Relaxed structures from a DFT study of the reaction GeH4(g) + Cl* → GeH3* + HCl(g) (exchange with a surface group; the two bonds swap partners) at a surface Ge atom on Cl-covered Ge(111)

They can include metastable forms and reference structures, such as a clean host or a free molecule. Learned potentials proposed many of the starting structures, and made any amorphous part.

A slab (Cl9Ge73H13), relaxed in r2SCAN+rVV10 with the first 27 atoms held:
95
Lattice="12.0007 0 0 -6.0004 10.3929 0 0 0 32.5" pbc="T T F"
H 0 0 6
H 4 0 6
H 8.001 0 6
H -2 3.464 6
H 2 3.464 6
H 6 3.464 6
H -4 6.929 6
H 0 6.929 6
H 4 6.929 6
Ge 0 0 7.54
Ge 4 0 7.54
Ge 8.001 0 7.54
Ge -2 3.464 7.54
Ge 2 3.464 7.54
Ge 6 3.464 7.54
Ge -4 6.929 7.54
Ge 0 6.929 7.54
Ge 4 6.929 7.54
Ge 0 2.309 8.357
Ge 4 2.309 8.357
Ge 8.001 2.309 8.357
Ge -2 5.774 8.357
Ge 2 5.774 8.357
Ge 6 5.774 8.357
Ge -4 9.238 8.357
Ge 0 9.238 8.357
Ge 4 9.238 8.357
Ge 0.003 2.308 10.794
Ge 4.003 2.308 10.794
Ge 8.003 2.308 10.794
Ge -1.997 5.772 10.794
Ge 2.003 5.772 10.794
Ge 6.003 5.772 10.794
Ge -3.998 9.237 10.794
Ge 0.002 9.236 10.794
Ge 4.003 9.236 10.794
Ge 2.004 1.152 11.611
Ge 6.005 1.152 11.611
Ge 10.005 1.152 11.612
Ge 0.004 4.616 11.611
Ge 4.005 4.617 11.611
Ge 8.005 4.617 11.611
Ge -1.996 8.081 11.611
Ge 2.004 8.081 11.611
Ge 6.005 8.081 11.612
Ge 2.007 1.152 14.057
Ge 6.007 1.151 14.057
Ge 10.008 1.151 14.058
Ge 0.007 4.615 14.057
Ge 4.007 4.616 14.057
Ge 8.008 4.615 14.057
Ge -1.995 8.079 14.056
Ge 2.007 8.08 14.057
Ge 6.007 8.08 14.058
Ge -1.991 3.459 14.88
Ge 2.009 3.461 14.879
Ge 6.009 3.459 14.878
Ge -3.993 6.923 14.88
Ge 0.007 6.924 14.878
Ge 4.009 6.924 14.879
Ge -5.992 10.389 14.88
Ge -1.992 10.388 14.878
Ge 2.009 10.388 14.879
Ge -1.989 3.458 17.33
Ge 2.011 3.458 17.329
Ge 6.012 3.459 17.327
Ge -3.991 6.923 17.331
Ge 0.01 6.923 17.327
Ge 4.011 6.922 17.329
Ge -5.99 10.387 17.33
Ge -1.99 10.385 17.327
Ge 2.011 10.387 17.329
Ge 0.013 2.303 18.108
Ge 4.014 2.301 18.101
Ge 8.013 2.303 18.108
Ge -1.989 5.767 18.107
Ge 2.011 5.767 18.104
Ge 6.011 5.766 18.108
Ge -3.988 9.231 18.109
Ge 0.012 9.231 18.107
Ge 4.012 9.231 18.108
Cl 0.024 2.307 20.263
Cl 4.016 2.303 20.255
Cl 8.014 2.302 20.263
Cl -1.984 5.766 20.261
Cl 2.006 5.78 20.261
Cl 6.005 5.761 20.263
Cl -3.984 9.232 20.264
Cl 0.013 9.232 20.261
Cl 4.015 9.229 20.262
H 2.035 3.254 22.73
H 4.137 4.573 22.746
Ge 2.874 4.241 23.525
H 2.076 5.514 23.758
H 3.25 3.625 24.864

A slab (Cl8Ge73H12), relaxed in r2SCAN+rVV10 with the first 27 atoms held:
93
Lattice="12.0007 0 0 -6.0004 10.3929 0 0 0 32.5" pbc="T T F"
H 0 0 6
H 4 0 6
H 8.001 0 6
H -2 3.464 6
H 2 3.464 6
H 6 3.464 6
H -4 6.929 6
H 0 6.929 6
H 4 6.929 6
Ge 0 0 7.54
Ge 4 0 7.54
Ge 8.001 0 7.54
Ge -2 3.464 7.54
Ge 2 3.464 7.54
Ge 6 3.464 7.54
Ge -4 6.929 7.54
Ge 0 6.929 7.54
Ge 4 6.929 7.54
Ge 0 2.309 8.357
Ge 4 2.309 8.357
Ge 8.001 2.309 8.357
Ge -2 5.774 8.357
Ge 2 5.774 8.357
Ge 6 5.774 8.357
Ge -4 9.238 8.357
Ge 0 9.238 8.357
Ge 4 9.238 8.357
Ge 0.004 2.307 10.794
Ge 4.004 2.311 10.794
Ge 8.003 2.308 10.792
Ge -1.996 5.769 10.794
Ge 2.003 5.772 10.794
Ge 6.003 5.774 10.794
Ge -3.997 9.236 10.798
Ge 0.001 9.235 10.794
Ge 4 9.236 10.794
Ge 2.008 1.155 11.613
Ge 6.005 1.152 11.608
Ge 10.005 1.152 11.608
Ge 0.006 4.614 11.612
Ge 4.006 4.62 11.612
Ge 8.005 4.616 11.608
Ge -1.995 8.076 11.613
Ge 2.002 8.08 11.613
Ge 6.001 8.082 11.614
Ge 2.016 1.161 14.06
Ge 6.007 1.151 14.052
Ge 10.007 1.151 14.052
Ge 0.013 4.609 14.059
Ge 4.008 4.624 14.058
Ge 8.007 4.614 14.053
Ge -1.989 8.067 14.06
Ge 2 8.076 14.059
Ge 5.995 8.082 14.061
Ge 0.015 0.004 14.867
Ge -1.991 3.458 14.873
Ge 2.019 3.468 14.895
Ge 6.008 3.46 14.874
Ge 0.011 6.91 14.895
Ge 3.997 6.929 14.896
Ge 7.999 6.925 14.868
Ge -1.988 10.378 14.868
Ge 2.007 10.387 14.873
Ge 0.018 0.004 17.313
Ge -1.991 3.458 17.323
Ge 2.02 3.513 17.348
Ge 6.01 3.459 17.323
Ge 0.054 6.886 17.349
Ge 3.957 6.905 17.35
Ge 7.998 6.924 17.314
Ge -1.984 10.376 17.315
Ge 2.01 10.388 17.323
Ge 0.029 2.32 18.084
Ge 4.01 2.291 18.082
Ge 8.011 2.303 18.101
Ge -1.997 5.774 18.081
Ge 5.988 5.775 18.086
Ge -3.988 9.231 18.093
Ge 0.018 9.207 18.086
Ge 4.022 9.237 18.081
Ge 2.012 5.766 18.299
Cl 4.083 2.187 20.243
Cl -2.118 5.764 20.242
Cl 4.082 9.351 20.242
Cl 8.014 2.3 20.26
Cl 0.062 2.385 20.25
Cl 5.924 5.765 20.253
Cl -3.986 9.228 20.252
Cl 0.062 9.152 20.252
Ge 2.018 5.767 20.748
H 2.831 4.563 21.18
H 0.569 5.667 21.183
H 2.656 7.073 21.177

A slab (Cl9Ge73H13), relaxed in r2SCAN+rVV10 with the first 27 atoms held:
95
Lattice="12.0007 0 0 -6.0004 10.3929 0 0 0 32.5" pbc="T T F"
H 0 0 6
H 4 0 6
H 8.001 0 6
H -2 3.464 6
H 2 3.464 6
H 6 3.464 6
H -4 6.929 6
H 0 6.929 6
H 4 6.929 6
Ge 0 0 7.54
Ge 4 0 7.54
Ge 8.001 0 7.54
Ge -2 3.464 7.54
Ge 2 3.464 7.54
Ge 6 3.464 7.54
Ge -4 6.929 7.54
Ge 0 6.929 7.54
Ge 4 6.929 7.54
Ge 0 2.309 8.357
Ge 4 2.309 8.357
Ge 8.001 2.309 8.357
Ge -2 5.774 8.357
Ge 2 5.774 8.357
Ge 6 5.774 8.357
Ge -4 9.238 8.357
Ge 0 9.238 8.357
Ge 4 9.238 8.357
Ge 0.003 2.308 10.794
Ge 4.003 2.308 10.794
Ge 8.003 2.307 10.794
Ge -1.997 5.772 10.794
Ge 2.003 5.772 10.794
Ge 6.003 5.772 10.794
Ge -3.997 9.237 10.794
Ge 0.003 9.237 10.794
Ge 4.003 9.237 10.794
Ge 2.005 1.152 11.612
Ge 6.004 1.152 11.611
Ge 10.005 1.152 11.611
Ge 0.004 4.616 11.611
Ge 4.005 4.616 11.611
Ge 8.005 4.616 11.611
Ge -1.996 8.081 11.612
Ge 2.004 8.081 11.611
Ge 6.005 8.081 11.611
Ge 2.007 1.151 14.058
Ge 6.006 1.15 14.057
Ge 10.007 1.151 14.057
Ge 0.007 4.615 14.057
Ge 4.006 4.615 14.056
Ge 8.007 4.615 14.057
Ge -1.994 8.08 14.057
Ge 2.006 8.08 14.056
Ge 6.007 8.08 14.056
Ge -1.992 3.459 14.879
Ge 2.008 3.459 14.879
Ge 6.008 3.459 14.878
Ge -3.992 6.924 14.878
Ge 0.008 6.924 14.879
Ge 4.008 6.924 14.876
Ge -5.992 10.388 14.879
Ge -1.992 10.388 14.883
Ge 2.008 10.388 14.879
Ge -1.991 3.458 17.328
Ge 2.009 3.459 17.329
Ge 6.009 3.458 17.327
Ge -3.991 6.924 17.327
Ge 0.009 6.924 17.329
Ge 4.009 6.923 17.324
Ge -5.991 10.387 17.329
Ge -1.991 10.388 17.335
Ge 2.009 10.388 17.329
Ge 0.011 2.303 18.107
Ge 4.011 2.305 18.11
Ge 8.011 2.304 18.107
Ge -1.989 5.767 18.105
Ge 2.012 5.768 18.104
Ge 6.011 5.768 18.101
Ge -3.991 9.231 18.111
Ge 0.012 9.232 18.11
Ge 4.011 9.231 18.103
Cl 0.013 2.299 20.262
Cl 4.016 2.316 20.265
Cl 8.012 2.306 20.261
Cl -1.987 5.766 20.26
Cl 2.025 5.771 20.26
Cl 6.01 5.769 20.256
Cl -3.998 9.222 20.266
Cl 0.025 9.225 20.265
Cl 4.013 9.219 20.258
H 5.294 7.62 22.925
H 4.083 5.454 22.956
H 2.812 7.588 23.011
Ge 4.079 6.885 23.47
H 4.132 6.877 24.99
